Calculated properties

Compound & Space group & Case & Theory & Remark & Result \\
\hline
4H-SiC & - & B$_{Si}$, site 2b, first shell 4 × C at 1.89 Å on average, in the dopant's best-case growth limit, with B at -0.16 eV and Si at -0.59 eV versus their elemental reference phases & r²SCAN with HSE06 band edges & not checked against measurements & formation energy with Fermi level at valence band top (charge 0) 2.56 eV \\
the gas-phase protolysis RhF6 + PH3 → Rh(PH2)F5 + HF & - & - & ωB97X-D3(BJ) & a species has a lower, rearranged form; a species is a high-lying quartet, not what would really form & reaction entropy at 298 K and 1 bar 29.0 J/(mol K); zero-point contribution to the reaction enthalpy -0.7 kJ/mol \\
adsorbed SiH$_2$CH$_3$ on tetragonal MoSi$_2$(112) (Si termination, 19.4 Mo/nm² preadsorbed) & - & slab cell with a surface area of 1.24 nm² & RPBE//rev-vdW-DF2 & the same calculation in rev-vdW-DF2 missed its lab check on clean surfaces; the surface itself rearranges; the layer rearranges into a lower form than its reference; an adsorbed state may be short-lived & formation energy (against CH4(g), SiH4(g) and H2(g)) -2.11 eV; change in adsorption energy from the clean surface (positive if weaker) -1.95 eV \\
diffusion of the pair of substitutional S and a vacancy on Co sites in bulk CoSi2 & - & - & r2SCAN meta-GGA & this method missed its lab check; a path might leave an antisite behind & migration barrier 2.41 eV \\
initially bare ZrN(100), after adsorbing 7.2 F per nm² & - & 0.84 nm² cell & r²SCAN+rVV10 & - & mean Bader charge before the modification (surface Zr bonded to 1 F of the added atoms) 1.99 e; mean Bader charge after the modification (surface Zr bonded to 1 F of the added atoms) 2.35 e; mean length of the intact back bonds to N before the modification (surface Zr bonded to 1 F of the added atoms) 2.268 Å; mean length of the intact back bonds to N after the modification (surface Zr bonded to 1 F of the added atoms) 2.330 Å \\
the reaction SiH4* → SiH3* + H* on Mo(321) precovered with 7.2 Cl per nm² & - & 1.11 nm² cell & rev-vdW-DF2 & - & Si-H distance in the transition state (breaking bond) 1.89 Å; magnitude of the transition state's imaginary frequency (rigid slab) 298 cm-1; net Bader charge on the adsorbate in the transition state -0.41 e; zero-point correction to the forward barrier -0.04 eV \\
germanium (110) surface, fully hydrogen-terminated with one H per top Ge atom, after adsorbing 0.7 HF per nm² & - & 1.36 nm² slab cell & r²SCAN+rVV10 & a rebuilt layer, which a real surface needn't reach; from a provisional projection & mean F-Ge ICOHP (added F bonded to 1 Ge) -6.60 eV; mean F-Ge bond order ICOBI (added F bonded to 1 Ge) 0.63 \\
amorphous gallium-zinc oxide (1:2 Ga:Zn) & - & O atom (bonded to 1 Ga and 3 Zn at 1.89 to 2.01 Å), defect-free, melt-quenched sample 5 & r²SCAN with semicore states & such values missed their lab check; a learned potential made the glass & quadrupole coupling C_Q of ¹⁷O -2.31 MHz \\
amorphous 3:1:1 indium-gallium-zinc oxide & - & O atom (bonded to 1 In, 1 Ga and 2 Zn; 3.80 Å from the defect) at interstitial H (charge -1; as a hydroxyl; nearest metals Zn at 2.3 Å, In at 2.4 Å, In at 2.5 Å, In at 3.0 Å and In at 3.2 Å) & r2SCAN meta-GGA & not checked against measurements; a learned potential made the glass; it may ionize in a larger cell; metals trap two of the electrons, and in HSE06 such forms are almost never as stable as charge +1; without the cell's charged background, about 0.2 eV higher per unit of positive charge; with the core hole its sign may differ & initial-state O 1s binding-energy shift (relative to its element's mean in the defect-free film) 0.15 eV; initial-state O 1s binding-energy shift (relative to the same atom without the defect) 0.31 eV \\
wurtzite AlN & P63mc & Re on Al's site, net spin 1 μB at charge +3 and 2 μB at charge +2 & DD-r²SCAN & such values missed their lab check & relaxation energy (charge +3, from the geometry of charge +2) 0.78 eV; Huang Rhys factor (charge +3, from the geometry of charge +2) 11; effective phonon energy (charge +3, along the +3/+2 configuration coordinate) 61 meV; relaxation energy (charge +2, from the geometry of charge +3) 0.81 eV; Huang Rhys factor (charge +2, from the geometry of charge +3) 12; effective phonon energy (charge +2, along the +3/+2 configuration coordinate) 61 meV \\
amorphous gallium-zinc oxide (1:1 Ga:Zn) & - & Ga atom (bonded to 4 O; 3.68 Å from the defect) at interstitial H (charge -1; as H on metal; nearest metals Zn at 1.7 Å, Zn at 1.7 Å, Ga at 2.6 Å, Ga at 3.0 Å and Zn at 3.4 Å) & LAK on r²SCAN geometries & such values missed their lab check; a learned potential made the glass; the structure isn't a minimum in HSE06; usually not the lowest form at this charge & quadrupole coupling C_Q of ⁷¹Ga -11.3 MHz \\
amorphous Ru$_{54}$Mo$_{36}$N$_{10}$ (a-Ru$_{54}$Mo$_{36}$N$_{10}$) & - & generated by melt quenching & DFT (PBEsol) & a learned potential made the glass & density 11.0 g/cm³ \\
YF$_3$(010) slab with one more YF$_3$ unit & - & reaction Y(CH3)* + 2 F* → YF2(CH3)(g) at the added Y atom (originally bonded to 6 F), 1.66 nm² slab cell & RPBE//r²SCAN+rVV10 & not checked against measurements & desorption energy of the etch product 1.86 eV \\
Si$_{0.5}$Ge$_{0.5}$(100) decorated with OH on each dimer's Si atom and H on its Ge atom, zigzag along the row & - & band of the Ge-H stretch of GeH bonded to Ge and two Si (one mode per cell) at the reacting site before the step O-H* + MoO2Cl2 → O-MoO2Cl* + HCl, 1.2 nm² per periodic cell & DFT (PBEsol) & one random arrangement of the alloy & mean length of the stretching bonds 1.553 Å \\
bare, unpassivated NiSi(010) (space group No. 62, Pnma setting, b shortest) & - & C atom (bonded to H, 2 C and Hf; one of 5 alike) of intact adsorbed HfCp(NMe2)3, 0.44 nm⁻² coverage & r²SCAN on r²SCAN+rVV10 geometries & the thin slab distorts; the surface is metastable, as it has a lower form; a charge-transfer final state, so the main line may lie higher & Bader charge of C (with the core hole, counting its charge) -1.28 e; adsorbate's gain of Bader electrons with the core hole (which overstates the charge transfer) 0.70 \\
amorphous SiO$_2$ with 4.1 OH groups/nm² & - & N atom (in C6H16N2Zr; bonded to 2 C and Zr; one of 2 alike) of the adsorbed product of the step O-H* + O-Zr(NEtMe)3* → (O)2Zr(NEtMe)2* + HNEtMe (earlier: Zr(NEtMe)4 binds at O-H and loses NEtMe as HNEtMe), 0.69 nm⁻² coverage & r²SCAN ΔSCF on r²SCAN+rVV10 geometries & its lab check passed, but had no case like this; one small patch, and a learned potential made the glass; the surface is metastable, as it has a lower form; the product may have lower forms & core-level N 1s binding energy (from the vacuum level of the adsorbate-free surface, calibrated to one measured line) 403.27 eV \\